formula; space group; case; method; result; experiment
monoclinic Ag₂Cd₂SnSe₅; C2/m; -; r²SCAN+rVV10; "calculated density 7.13 g/cc; E_compound − E_competing phases 42 meV/atom; cohesive energy 3.02 eV atom⁻¹; electronic DOS g(EF) 0.25 per eV per atom"; -
tetragonal Ti₅FeSb₂; I4/mcm; -; r2SCAN; "calculated density 6.43 g/cc; E_compound − E_competing phases 31 meV/atom; cohesive energy 4.59 eV atom⁻¹; electronic DOS g(EF) 0.92 per eV per atom"; -
cubic In₃AlP₄; P4̄3m; -; r2SCAN; "calculated density 4.23 g/cc; E_compound − E_competing phases 9 meV/atom; cohesive energy 3.50 eV atom⁻¹"; -
rhombohedral ScZrO₂; R3̄m; spin polarization neglected; r2SCAN; "calculated density 6.03 g/cc; cohesive energy 6.70 eV atom⁻¹; electronic DOS g(EF) 0.413 per eV per atom"; -
cubic La₃SiBr₃; I4₁32; -; r2SCAN; "calculated density 4.91 g/cc; E_compound − E_competing phases -41 meV/atom; cohesive energy 4.65 eV atom⁻¹; electronic DOS g(EF) 0.41 per eV per atom"; -
tetragonal Ba₃Sn₂O₇; I4/mmm; -; r²SCAN+rVV10; "calculated density 6.87 g/cc; E_compound − E_competing phases -1 meV/atom; cohesive energy 5.40 eV atom⁻¹"; -
hexagonal NaHf₃N₄; P6₃/mmc; -; PBEsol; "calculated density 10.46 g/cc; E_compound − E_competing phases 25 meV/atom; electronic DOS g(EF) 0.16 per eV per atom"; -
orthorhombic CaNb₂O₄; Pbcm; -; r2SCAN; "calculated density 5.47 g/cc; E_compound − E_competing phases -80 meV/atom; cohesive energy 6.69 eV atom⁻¹"; -
cubic LiSn₃; Pm3̄m; -; r²SCAN+rVV10; "calculated density 6.23 g/cc; E_compound − E_competing phases 86 meV/atom; cohesive energy 3.09 eV atom⁻¹; electronic DOS g(EF) 0.48 per eV per atom"; -
orthorhombic Mg₄HgS₅; Cmc2₁; -; r²SCAN+rVV10; "calculated density 3.31 g/cc; E_compound − E_competing phases 51 meV/atom; cohesive energy 3.69 eV atom⁻¹"; -
orthorhombic Zr₃C₂; Fddd; -; r2SCAN; "calculated density 6.28 g/cc; E_compound − E_competing phases -15 meV/atom; cohesive energy 7.35 eV atom⁻¹; electronic DOS g(EF) 0.29 per eV per atom"; -
trigonal Sc₉In₃N₂; P3̄m1; -; r²SCAN+rVV10; "calculated density 4.81 g/cc; E_compound − E_competing phases 30 meV/atom; cohesive energy 4.98 eV atom⁻¹; electronic DOS g(EF) 0.66 per eV per atom"; -
tetragonal YBi₂O₄Cl; P4/mmm; -; r2SCAN; "calculated density 7.51 g/cc; E_compound − E_competing phases -77 meV/atom; cohesive energy 4.88 eV atom⁻¹"; -
cubic La₄RuAg; F4̄3m; -; r²SCAN+rVV10; "calculated density 7.43 g/cc; E_compound − E_competing phases 4 meV/atom; cohesive energy 4.71 eV atom⁻¹; electronic DOS g(EF) 0.92 per eV per atom"; -
tetragonal NaCuSn₃; I4mm; -; r2SCAN; "calculated density 5.86 g/cc; cohesive energy 3.01 eV atom⁻¹; electronic DOS g(EF) 0.237 per eV per atom"; -
rhombohedral Y₄Rh₉Si₅; R3̄m; -; r2SCAN; "calculated density 8.05 g/cc; E_compound − E_competing phases 27 meV/atom; cohesive energy 6.00 eV atom⁻¹; electronic DOS g(EF) 0.44 per eV per atom"; -
LaGd7Ni8O16; P-1; -; HSE06; "calculated density 6.24 g/cc; E_compound − E_competing phases 119 meV/atom"; -
CaGd7Ni8O16; P-1; -; HSE06; "calculated density 6.03 g/cc; E_compound − E_competing phases 131 meV/atom"; -
tetragonal SrMgAg₅; I4̄m2; -; revTPSS; "calculated density 7.68 g/cc; electronic DOS g(EF) 0.36 per eV per atom"; -
rhombohedral CrSn₇O₁₆; R3̄; -; r²SCANh; "calculated density 7.40 g/cc; E_compound − E_competing phases 143 meV/atom"; -
orthorhombic Sc₅Zr₅Ga₆; Amm2; -; r2SCAN; "calculated density 5.58 g/cc; E_compound − E_competing phases 16 meV/atom; cohesive energy 4.68 eV atom⁻¹; electronic DOS g(EF) 0.73 per eV per atom"; -
triclinic BaSrLaBiO₆; P1̄; -; r2SCAN; "calculated density 6.73 g/cc; E_compound − E_competing phases 11 meV/atom; cohesive energy 5.30 eV atom⁻¹"; -
CuGa5Se8; P-42m; -; r2SCAN; "calculated density 5.18 g/cc; E_compound − E_competing phases 2 meV/atom; cohesive energy 3.40 eV atom⁻¹"; -
orthorhombic Y₂Zn₅Si; Cmcm; -; r²SCAN+rVV10; "calculated density 6.20 g/cc; E_compound − E_competing phases -10 meV/atom; cohesive energy 3.26 eV atom⁻¹; electronic DOS g(EF) 0.36 per eV per atom"; -
Zr5Si4; P21/c; no spin; r2SCAN; "calculated density 5.66 g/cc; cohesive energy 6.19 eV atom⁻¹; electronic DOS g(EF) 0.49 per eV per atom"; Zr5Si4 (P41212): density 5.682 g/cm³ (X-ray)
HoCoSi2; Cmcm; -; r2SCAN; "calculated density 7.33 g/cc; E_compound − E_competing phases -2 meV/atom; electronic DOS g(EF) 0.44 per eV per atom"; -
α-W₂C; P3̄m1; -; r2SCAN; "calculated density 16.82 g/cc; E_compound − E_competing phases 184 meV/atom; cohesive energy 7.78 eV atom⁻¹; electronic DOS g(EF) 0.45 per eV per atom"; "density 17.2 g/cm³ (Mo2C type, pycnometer); W2C (hexagonal): cohesive energy 8.44 eV per atom (atomization energy from thermochemical data at 298 K)"
monoclinic HfV₄₇N₂₄; Cm; -; r2SCAN; "calculated density 6.43 g/cc; E_compound − E_competing phases 15 meV/atom; cohesive energy 5.82 eV atom⁻¹; electronic DOS g(EF) 0.50 per eV per atom"; -
AlB2-type DyGa₂; -; -; r2SCAN; "calculated density 8.12 g/cc; E_compound − E_competing phases -76 meV/atom; electronic DOS g(EF) 0.35 per eV per atom"; -
Sr6Cd2O; P21/c; -; r²SCAN+rVV10; "calculated density 4.11 g/cc; E_compound − E_competing phases 58 meV/atom; cohesive energy 2.68 eV atom⁻¹; electronic DOS g(EF) 0.71 per eV per atom"; -
orthorhombic Pr₂CoN₃; Immm; -; r²SCAN+rVV10; "calculated density 7.47 g/cc; E_compound − E_competing phases -32 meV/atom; electronic DOS g(EF) 0.21 per eV per atom"; -
orthorhombic Sc₅As₄Te; Immm; -; LDA; "calculated density 5.40 g/cc; E_compound − E_competing phases 33 meV/atom; electronic DOS g(EF) 0.21 per eV per atom"; -